Calculated properties

[SCAN] hexagonal Mg₃Y₃IrSi₂ (#189): near-Fermi-level density of states (DOS, window half-width ≈ 0.2 eV) = 0.458 states/eV per atom
[HSE03] orthorhombic V₂MoTi (#71): near-Fermi-level density of states (DOS, window half-width ≈ 0.4 eV) = 1.391 states/eV per atom
[PET-OMat-S (machine-learned potential)] hexagonal Zr₂InN (#194), -0.75% strain applied along the [0001] axis (remark: without LO-TO splitting): highest-frequency Γ mode without LO–TO splitting = 497 1/cm
[r2SCAN meta-GGA] tetragonal Na₄H₃F (#139): density = 1.785 g/cc, mean NN distance = 2.345 Å, lattice parameter a = 4.726 Å, cell parameter along the c axis = 9.493 Å, average Na-site bond length (6 nearest neighbors) = 2.367 Å
[PBEsol on HSE06 bands + spin-orbit coupling] zinc-blende aluminum arsenide (#216): isotropic average of the electron mobility at T = 300 K = 476.2 cm²/Vs, μ_h (300 K, directional average) = 201.1 cm²/Vs [experiment: electron mobility 180 cm²/(V s) (cubic, 300 K), hole mobility 100 cm²/(V s) (300 K)]
[GFN1-xTB (tight binding)] tetragonal ordered GaP₀.₄As₀.₆ (#119): lowest zone-center optical phonon frequency (negative if imaginary) = 53.28 1/cm
[HISS+SOC] tetragonal silver tetraiodozincate (Ag₂ZnI₄) (#82): lowest zone-center optical phonon frequency (negative if imaginary) = 30.57 1/cm
[LDA+U] Cu3PSe4 (I-42m): hole effective mass (harmonic mean over directions) = 0.212 m_0, G_H = 30.14 GPa, Young's modulus (Voigt–Reuss–Hill average) = 80.14 GPa, elastic stiffness constant C11 = 104.8 GPa, elastic stiffness constant C12 = 63.35 GPa
[r2SCAN meta-GGA] rock-salt GaTe (Fm-3m): elastic stiffness constant C44 = 19.74 GPa, Hill-averaged Poisson ratio = 0.312, longitudinal acoustic velocity (polycrystalline average) = 3.595 km s⁻¹, transverse sound velocity v_t of the polycrystalline aggregate = 1.879 km s⁻¹, Debye temperature Θ_D from the average sound velocity = 213.7 K [experiment: GaTe (monoclinic, C2/m): Debye temperature 158 K]
[r2SCAN meta-GGA] tetragonal Ca₃AsBrCl₂ (#123) (remark: doubtful): refractive index difference n_e − n_o = -0.045
[SevenNet-l3i5 (machine-learned potential)] Ta7NbMo4 (I4/mmm): transverse sound velocity v_t of the polycrystalline aggregate = 1.530 km s⁻¹, Debye temperature Θ_D from the average sound velocity = 199.8 K
[PBEsol+DMFT] LiNbPtZn (F-43m): max. long-lived d moment (PM state) = 0.000 μ_B, maximum equal-time d-shell moment = 1.782 μ_B
[GGA-PBEsol] tetragonal HgSnAs₂ (#122): elastic stiffness constant C44 = 32.37 GPa, Hill-averaged Poisson ratio = 0.313, longitudinal acoustic velocity (polycrystalline average) = 3.539 km s⁻¹, transverse sound velocity v_t of the polycrystalline aggregate = 1.848 km s⁻¹, Debye temperature Θ_D from the average sound velocity = 202.4 K
[GGA-PBEsol] monoclinic Co₂NiSi₃P₆ (#5) (remark: without LO-TO splitting): highest-frequency Γ mode without LO–TO splitting = 521 1/cm
[GGA-PBEsol] MgPt6Ag (Fm-3m) (remark: doubtful): near-Fermi-level density of states (DOS, window half-width ≈ 0.2 eV) = 0.837 states/eV per atom
[r2SCAN meta-GGA] rhombohedral CdIn₂HfO₆ (#146): hole effective mass (harmonic mean over directions) = 1.514 m_0
[r2SCAN+D3(BJ)-ATM] tetragonal Y₂SiMoO₈ (#82), (001) plane strained biaxially by +2.4%, remaining dimensions unchanged: total (electronic + ionic) dielectric constant = 16.3
[rVV10] monoclinic TiSnSSe₃ (#8): volume per atom = 24.3 Å³/atom
[GGA-PBEsol] monoclinic YScIn₂N₄ (#10) (remark: without LO-TO splitting): highest-frequency Γ mode without LO–TO splitting = 591 1/cm
[r2SCAN+D4] rhombohedral CaAl₂B₂O₇ (#155), pressure: 4 GPa (remark: without LO-TO splitting): highest-frequency Γ mode without LO–TO splitting = 1320 1/cm
[GGA-PBEsol] tetragonal La₂Rh₄NiPdB₂ (#139), -1.5% strain applied along the [001] axis: volume per atom = 14.8 Å³/atom
[PET-MAD-S 1.6 (machine-learned potential)] Ni2AuCd (P4/mmm), +1% uniaxial strain along [100] (remark: without LO-TO splitting): highest-frequency Γ mode without LO–TO splitting = 223 1/cm
[PET-OMAD-S (machine-learned potential)] TlCdRhCl6 (P312), -0.5% biaxial strain in the (10-10) plane: volume per atom = 27.3 Å³/atom
[GGA-PBEsol] monoclinic HfZr₂TiO₈ (#6): lowest zone-center optical phonon frequency (negative if imaginary) = 18.33 1/cm, one-third of the trace of the high-frequency dielectric tensor = 3.412, n_avg (long-wavelength limit, mean over directions) = 1.847
[r2SCAN meta-GGA] monoclinic Zn₅Se₃STe (#8): lowest zone-center optical phonon frequency (negative if imaginary) = 50.25 1/cm, one-third of the trace of the high-frequency dielectric tensor = 6.554, n_avg (long-wavelength limit, mean over directions) = 2.560
[HSE06 hybrid DFT] SrVO2 (C2/m): formation enthalpy = -2.53 eV per atom
[HSE06 hybrid DFT] rhombohedral LiAgPb₂I₆ (#146): calculated band gap = 3.13 eV
[PET-MAD-S 1.6 (machine-learned potential)] tetragonal NaInF₂Cl₂ (#123): formation enthalpy = -2.19 eV per atom
[GGA-PBEsol] RuPtGaAl (F-43m): Debye temperature Θ_D from the average sound velocity = 340.6 K
[PET-OMat-S (machine-learned potential)] cubic Ba₂HfPtO₆ (#225): bulk modulus B_0 = 161 GPa
[DFT-LDA] PdCo3Si4 (R3) (remark: doubtful: it includes the strain energy of another functional's geometry): formation enthalpy = -0.63 eV per atom
[DFT-LDA] In2Al3Sb5 (I-4m2): electron effective mass m* = 0.05 m_0